First-principles data

[DFT (r2SCAN)] Ge4Ir3RhY2 (No. 115): absorption of a small sphere in water (400 to 700 nm) = 19 μm²/μm³, absorption of a small sphere in water (700 to 1350 nm) = 5.4 μm²/μm³
[DFT (r2SCAN)] Ir3VZr2 (No. 194): absorption of a small sphere in water (400 to 700 nm) = 9.7 μm²/μm³, absorption of a small sphere in water (700 to 1350 nm) = 3.3 μm²/μm³
[DFT (r2SCAN)] Al2MoTi2 (No. 12): absorption of a small sphere in water (400 to 700 nm) = 11 μm²/μm³, absorption of a small sphere in water (700 to 1350 nm) = 4.0 μm²/μm³
[DFT (r2SCAN)] Ge4Ni4Zr3 (No. 71): absorption of a small sphere in water (400 to 700 nm) = 13 μm²/μm³, absorption of a small sphere in water (700 to 1350 nm) = 4.5 μm²/μm³
[DFT (r2SCAN)] Ti3W (No. 225): absorption of a small sphere in water (400 to 700 nm) = 14 μm²/μm³, absorption of a small sphere in water (700 to 1350 nm) = 6.0 μm²/μm³
[DFT (r2SCAN)] monoclinic C5V6 (No. 12): absorption of a small sphere in water (400 to 700 nm) = 15 μm²/μm³, absorption of a small sphere in water (700 to 1350 nm) = 4.4 μm²/μm³
[DFT (r2SCAN)] Sr3Pd3Ga8 (Immm): absorption of a small sphere in water (400 to 700 nm) = 15 μm²/μm³, absorption of a small sphere in water (700 to 1350 nm) = 4.6 μm²/μm³
[DFT (r2SCAN)] Cu9Mg2Sm (No. 194): absorption of a small sphere in water (400 to 700 nm) = 22 μm²/μm³, absorption of a small sphere in water (700 to 1350 nm) = 2.2 μm²/μm³
[DFT (r2SCAN)] Ga3Pd (No. 62): absorption of a small sphere in water (400 to 700 nm) = 11 μm²/μm³, absorption of a small sphere in water (700 to 1350 nm) = 3.5 μm²/μm³
[DFT (r2SCAN)] ScNiRhSn (F-43m): absorption of a small sphere in water (400 to 700 nm) = 15 μm²/μm³, absorption of a small sphere in water (700 to 1350 nm) = 8.1 μm²/μm³
[DFT (r2SCAN)] Ti3P-type Nb3Si: absorption of a small sphere in water (400 to 700 nm) = 12 μm²/μm³, absorption of a small sphere in water (700 to 1350 nm) = 4.0 μm²/μm³
[DFT (r2SCAN)] CuAu (C2/m): absorption of a small sphere in water (400 to 700 nm) = 28 μm²/μm³, absorption of a small sphere in water (700 to 1350 nm) = 1.9 μm²/μm³
[DFT (r2SCAN)] InPt2ScSr (No. 119): absorption of a small sphere in water (400 to 700 nm) = 18 μm²/μm³, absorption of a small sphere in water (700 to 1350 nm) = 9.0 μm²/μm³
[r2SCAN+rVV10] Sc3Sb2Te (P63/mmc): absorption of a small sphere in water (400 to 700 nm) = 12 μm²/μm³, absorption of a small sphere in water (700 to 1350 nm) = 8.0 μm²/μm³
[DFT (r2SCAN)] Ge3Ir4La2Nb (No. 115): absorption of a small sphere in water (400 to 700 nm) = 10 μm²/μm³, absorption of a small sphere in water (700 to 1350 nm) = 5.6 μm²/μm³
[DFT (r2SCAN)] Ge2Sn2Zr5 (No. 64): absorption of a small sphere in water (400 to 700 nm) = 14 μm²/μm³, absorption of a small sphere in water (700 to 1350 nm) = 5.9 μm²/μm³
[DFT (r2SCAN)] CPdV2 (No. 194): absorption of a small sphere in water (400 to 700 nm) = 14 μm²/μm³, absorption of a small sphere in water (700 to 1350 nm) = 3.8 μm²/μm³
[DFT (r2SCAN)] HfTaW4 (No. 216): absorption of a small sphere in water (400 to 700 nm) = 7.7 μm²/μm³, absorption of a small sphere in water (700 to 1350 nm) = 3.5 μm²/μm³
[DFT (r2SCAN)] Al5Ni2Sc (No. 71): absorption of a small sphere in water (400 to 700 nm) = 13 μm²/μm³, absorption of a small sphere in water (700 to 1350 nm) = 4.5 μm²/μm³
[DFT (r2SCAN)] Ga2Sc3 (No. 127): absorption of a small sphere in water (400 to 700 nm) = 24 μm²/μm³, absorption of a small sphere in water (700 to 1350 nm) = 5.4 μm²/μm³
[DFT (r2SCAN)] Ru5Sc2Si2Ti (No. 127): absorption of a small sphere in water (400 to 700 nm) = 8.9 μm²/μm³, absorption of a small sphere in water (700 to 1350 nm) = 4.7 μm²/μm³
[DFT (r2SCAN)] Al5Pd2Zr (No. 139): absorption of a small sphere in water (400 to 700 nm) = 12 μm²/μm³, absorption of a small sphere in water (700 to 1350 nm) = 4.2 μm²/μm³
[DFT (r2SCAN)] Cu5Ge2 (No. 160): absorption of a small sphere in water (400 to 700 nm) = 20 μm²/μm³, absorption of a small sphere in water (700 to 1350 nm) = 2.7 μm²/μm³
[DFT (r2SCAN)] AuO2Zr2 (No. 139): absorption of a small sphere in water (400 to 700 nm) = 30 μm²/μm³, absorption of a small sphere in water (700 to 1350 nm) = 7.5 μm²/μm³